Calculated properties

GaY5Se5 in C2/m by r²SCAN+rVV10 -> mean Bader charge on yttrium atoms 1.81 e, mean Bader charge on gallium atoms -2.06 e, mean Bader charge on selenium atoms -1.40 e
Au2YSrGe2 in P-3m1 by DFT (r2SCAN) -> mean Bader charge on strontium atoms 1.45 e, mean Bader charge on yttrium atoms 1.84 e, mean Bader charge on gold atoms -1.12 e, mean Bader charge on germanium atoms -0.52 e
RhNi4Mg in F-43m by DFT (r2SCAN) -> mean Bader charge on magnesium atoms 1.63 e, mean Bader charge on nickel atoms -0.27 e, mean Bader charge on rhodium atoms -0.56 e
Na3MgC2O6Cl in Fd-3 by DFT (r2SCAN) -> mean Bader charge on sodium atoms 0.89 e, mean Bader charge on magnesium atoms 1.78 e, mean Bader charge on carbon atoms 2.38 e, mean Bader charge on oxygen atoms -1.39 e, mean Bader charge on chlorine atoms -0.87 e
CaAl4Se7 in Pmn21 by r²SCAN+rVV10 -> mean Bader charge on calcium atoms 1.56 e, mean Bader charge on aluminum atoms 2.22 e, mean Bader charge on selenium atoms -1.49 e
YNbRh2Sb2 in Pmn21 by DFT (r2SCAN) -> mean Bader charge on yttrium atoms 1.67 e, mean Bader charge on niobium atoms 1.37 e, mean Bader charge on rhodium atoms -1.17 e, mean Bader charge on antimony atoms -0.35 e
ordered HfIn0.8Al0.2 in P4/mmm by DFT (r2SCAN) -> mean Bader charge on hafnium atoms 0.75 e, mean Bader charge on indium atoms -0.78 e, mean Bader charge on aluminum atoms -0.65 e
Nb2TiZnPb4O12 in Pm by DFT (r2SCAN) -> mean Bader charge on lead atoms 1.41 e, mean Bader charge on zinc atoms 1.35 e, mean Bader charge on titanium atoms 2.30 e, mean Bader charge on niobium atoms 2.82 e, mean Bader charge on oxygen atoms -1.24 e
Ca3Pd2Zn7 in R-3m by DFT (r2SCAN) -> mean Bader charge on calcium atoms 1.33 e, mean Bader charge on palladium atoms -0.76 e, mean Bader charge on zinc atoms -0.35 e
MoMg2SrN4 in Pmn21 by DFT (r2SCAN) -> mean Bader charge on strontium atoms 1.50 e, mean Bader charge on magnesium atoms 1.70 e, mean Bader charge on molybdenum atoms 2.22 e, mean Bader charge on nitrogen atoms -1.78 e
InPd4Sb12 in Im-3 by r²SCAN+rVV10 -> mean Bader charge on palladium atoms -0.51 e, mean Bader charge on indium atoms 0.41 e, mean Bader charge on antimony atoms 0.13 e
CrMn3Na3Se8 in R-3m by DFT (r2SCAN) -> mean Bader charge on sodium atoms 0.85 e, mean Bader charge on manganese atoms 1.22 e, mean Bader charge on chromium atoms 1.27 e, mean Bader charge on selenium atoms -0.93 e
BiPbNaBr6 in P-31c by r²SCAN+rVV10 -> mean Bader charge on sodium atoms 0.88 e, mean Bader charge on lead atoms 1.21 e, mean Bader charge on bismuth atoms 1.54 e, mean Bader charge on bromine atoms -0.61 e
MgMn5TiP6O24 in P1 by r²SCAN+U -> mean Bader charge on magnesium atoms 1.78 e, mean Bader charge on manganese atoms 1.76 e, mean Bader charge on titanium atoms 2.46 e, mean Bader charge on phosphorus atoms 3.89 e, mean Bader charge on oxygen atoms -1.52 e
Sn6Mg6La in Immm by DFT (r2SCAN) -> mean Bader charge on lanthanum atoms 1.39 e, mean Bader charge on magnesium atoms 1.50 e, mean Bader charge on tin atoms -1.73 e
Co2FeScC in P4/mmm by DFT (r2SCAN) -> mean Bader charge on scandium atoms 1.52 e, mean Bader charge on iron atoms 0.08 e, mean Bader charge on cobalt atoms -0.13 e, mean Bader charge on carbon atoms -1.35 e
Rb2NpBr4F2 in C2/m by r²SCAN+U -> mean Bader charge on rubidium atoms 0.88 e, mean Bader charge on neptunium atoms 2.43 e, mean Bader charge on bromine atoms -0.69 e, mean Bader charge on fluorine atoms -0.72 e
AlPt12Fe3 in P4/mmm by DFT (r2SCAN) -> mean Bader charge on iron atoms 1.05 e, mean Bader charge on platinum atoms -0.44 e, mean Bader charge on aluminum atoms 2.18 e
SnV3Br8 in R-3m by r²SCAN+U+rVV10 -> mean Bader charge on tin atoms 1.18 e, mean Bader charge on vanadium atoms 1.35 e, mean Bader charge on bromine atoms -0.65 e
CeSO5H in P21/c by r²SCAN+U -> mean Bader charge on cerium atoms 2.32 e, mean Bader charge on hydrogen atoms 0.59 e, mean Bader charge on sulfur atoms 4.11 e, mean Bader charge on oxygen atoms -1.40 e
CaCu4In8 in I4/mmm by DFT (r2SCAN) -> mean Bader charge on calcium atoms 1.35 e, mean Bader charge on copper atoms -0.24 e, mean Bader charge on indium atoms -0.05 e
Ca3Mg2Zn in P4/mmm by DFT (r2SCAN) -> mean Bader charge on calcium atoms 1.22 e, mean Bader charge on magnesium atoms -1.06 e, mean Bader charge on zinc atoms -1.56 e
Sn2PaRb3Te6 in C2/m by r²SCAN+rVV10 -> mean Bader charge on rubidium atoms 0.77 e, mean Bader charge on protactinium atoms 1.91 e, mean Bader charge on tin atoms 0.77 e, mean Bader charge on tellurium atoms -0.96 e
Sr3CrV2O9 in P-3m1 by r²SCAN+U -> mean Bader charge on strontium atoms 1.63 e, mean Bader charge on chromium atoms 1.89 e, mean Bader charge on vanadium atoms 2.29 e, mean Bader charge on oxygen atoms -1.26 e
Ga9Ru3Dy2 in Cmcm by DFT (r2SCAN) -> mean Bader charge on dysprosium atoms 1.55 e, mean Bader charge on ruthenium atoms -0.97 e, mean Bader charge on gallium atoms -0.02 e
Al11FeSr in C2/m by DFT (r2SCAN) -> mean Bader charge on strontium atoms 1.25 e, mean Bader charge on iron atoms -1.81 e, mean Bader charge on aluminum atoms 0.05 e
MgPa2Ca3P6 in C2/m by DFT (r2SCAN) -> mean Bader charge on calcium atoms 1.45 e, mean Bader charge on protactinium atoms 2.03 e, mean Bader charge on magnesium atoms 1.67 e, mean Bader charge on phosphorus atoms -1.68 e
FeNbTe2 in Pmna by r²SCAN+rVV10 -> mean Bader charge on iron atoms 0.10 e, mean Bader charge on niobium atoms 1.02 e, mean Bader charge on tellurium atoms -0.56 e
Y12Cu6Bi in Im-3 by DFT (r2SCAN) -> mean Bader charge on yttrium atoms 1.22 e, mean Bader charge on copper atoms -1.94 e, mean Bader charge on bismuth atoms -2.11 e
NiTaSe3 in P21/m by r²SCAN+rVV10 -> mean Bader charge on nickel atoms 0.24 e, mean Bader charge on tantalum atoms 1.77 e, mean Bader charge on selenium atoms -0.67 e
GaFe3 in I4/mmm by DFT (r2SCAN) -> mean Bader charge on iron atoms 0.03 e, mean Bader charge on gallium atoms -0.08 e
ZnNb14Ta in P4/mmm by DFT (r2SCAN) -> mean Bader charge on tantalum atoms -0.13 e, mean Bader charge on niobium atoms 0.06 e, mean Bader charge on zinc atoms -0.73 e